orthorhombic Ge3Se2S (space group Amm2), +1.6% biaxial strain in the (001) plane / HSE06 / calculated electronic band gap: 0.00 eV
TlI-type SnS, +3% biaxial strain in the (001) plane, other dimensions held / HSE12s / calculated electronic band gap: 0.88 eV [observed: unstrained SnS (orthorhombic distorted rocksalt): band gap 1.1 eV]
orthorhombic C2H4S2 (space group Pna2_1), +2.25% shear strain between [010] and [100] / PBEsol+D3(BJ) (remark: doubtful: the cell may not be fully relaxed) / calculated electronic band gap: 2.06 eV
tetragonal K2Ba2SbBi (space group P4mm) / rSCAN / calculated electronic band gap: 0.92 eV
BaLaS2Cl (space group P4/nmm) / revPBE0 / calculated electronic band gap: 1.58 eV
triclinic AlAsSSe3 (space group P1), +1.6% uniaxial strain along [010], other dimensions held / HSE06 / calculated electronic band gap: 2.01 eV
rhombohedral Hf2NbMo3 (space group R-3m), -2% biaxial strain in the (0001) plane / HSE06 / calculated electronic band gap: 0.00 eV
Mg2CuScS4 (space group Amm2) / PBEsol / calculated electronic band gap: 0.51 eV
zircon-type LuAsO4 / DD-PBE0 / calculated electronic band gap: 6.89 eV
Mn3Sn (space group P63/mmc), at 4 GPa / HSE12s / calculated electronic band gap: 0.00 eV
tetragonal Ta5Re3 (space group P4/mmm) / rVV10 / calculated electronic band gap: 0.00 eV
triclinic As2SnTeSe4 (space group P1), on the lattice of Sb2SnTeSe4 / HSE06 / calculated electronic band gap: 1.63 eV